Calculated properties

* SiC (carborundum) [P6$_3$mc], Cr substituting for Si at the C-core vacancy-type Frank partial dislocation, 4H polytype, b = 1/4[0001], u = ⟨11-20⟩, stacking-fault plane (0001), lowest-energy core model found, linear defect density 1 per 12.3 Å: r2SCAN d$_{NN}$(Cr), bulk, q = 0 1.95 Å, Lowdin charge of Cr, bulk defect in charge state 0 1.12 e, Hirshfeld magnetic moment of Cr in the bulk in charge state 0 1.94 μB, relaxation volume in the bulk, charge state 0 3.0 Å^3
* Ge (germanium) [Fd$\bar{3}$m], substitutional Cr on the Ge site at the Lomer dislocation core, Burgers vector 1/2⟨110⟩, line along ⟨110⟩, glide plane (001), core structure: 5/7 ring, one defect per 16.1 Å of line: r2SCAN (remark: the crystal between the cell's cores is strongly sheared) d$_{NN}$(Cr), bulk, q = 0 2.45 Å, Lowdin charge of Cr, bulk defect in charge state 0 0.78 e, Hirshfeld magnetic moment of Cr in the bulk in charge state 0 3.06 μB, relaxation volume in the bulk, charge state 0 1.4 Å^3